With r²SCAN, we obtain for Pt7AlSi2 (I4/mmm) an ε2^inter(3 eV) of 14 and an ε2^inter(5 eV) of 6.9.
Calculations on tetragonal Mg4RhZn3 (P4/mmm) with r²SCAN yield an ε2^inter(0.5 eV) of 82, an ε2^inter(0.75 eV) of 67, an ε2^inter(1 eV) of 53, an ε2^inter(1.25 eV) of 46, an ε2^inter(1.5 eV) of 34 and an ε2^inter(2 eV) of 13.
With r²SCAN, we obtain for hexagonal PdTlY (P-62m) an ε2^inter(0.5 eV) of 30, an ε2^inter(0.75 eV) of 30, an ε2^inter(1 eV) of 37, an ε2^inter(1.25 eV) of 25, an ε2^inter(1.5 eV) of 23 and an ε2^inter(2 eV) of 20.
With r²SCAN, we obtain for orthorhombic Al3Au2Sr3 (Cmcm) an ε2^inter(3 eV) of 8.7 and an ε2^inter(5 eV) of 3.4.
With r²SCAN, we obtain for tetragonal As2HfV2Zr (I4mm) an ε2^inter(3 eV) of 13 and an ε2^inter(5 eV) of 10.
With r²SCAN+rVV10, we obtain for monoclinic AsGeSbSr2 (P21/m) an ε2^inter(0.5 eV) of 6.9, an ε2^inter(0.75 eV) of 4.8, an ε2^inter(1 eV) of 11, an ε2^inter(1.25 eV) of 4.9, an ε2^inter(1.5 eV) of 5.9 and an ε2^inter(2 eV) of 7.5.
With r²SCAN, we obtain for Pt8Si (I4/mmm) an ε2^inter(3 eV) of 15 and an ε2^inter(5 eV) of 6.1.
With r²SCAN+rVV10, we obtain for rhombohedral S3SeTe4Y8 (R-3m) an ε2^inter(3 eV) of 4.4 and an ε2^inter(5 eV) of 7.5.
With r²SCAN, we obtain for orthorhombic CaPt2Si4 (Pnma) an ε2^inter(3 eV) of 19 and an ε2^inter(5 eV) of 9.6.
Calculations on trigonal AsSb2Y3 (P-3m1) with r²SCAN+rVV10 yield an ε2^inter(3 eV) of 10 and an ε2^inter(5 eV) of 10.
Calculations on tetragonal PdPtZn2 (P4/mmm) with r²SCAN yield an ε2^inter(3 eV) of 9.2 and an ε2^inter(5 eV) of 6.8.
Calculations on cubic IrLaRhY (F-43m) with r²SCAN yield an ε2^inter(3 eV) of 12 and an ε2^inter(5 eV) of 8.5.
With r²SCAN, we obtain for La2NiCuC (P4/mmm) an ε2^inter(3 eV) of 8.1 and an ε2^inter(5 eV) of 6.1.
Calculations on SrMgIrZn (R3m) with r²SCAN yield an ε2^inter(0.5 eV) of 66, an ε2^inter(0.75 eV) of 30, an ε2^inter(1 eV) of 16, an ε2^inter(1.25 eV) of 13, an ε2^inter(1.5 eV) of 15 and an ε2^inter(2 eV) of 20.
Calculations on La3IrIn2 (Cmmm) with r²SCAN yield an ε2^inter(3 eV) of 11 and an ε2^inter(5 eV) of 7.4.
With r²SCAN, we obtain for Y2Cu4Ga3Si (P-4m2) an ε2^inter(3 eV) of 9.8 and an ε2^inter(5 eV) of 8.8.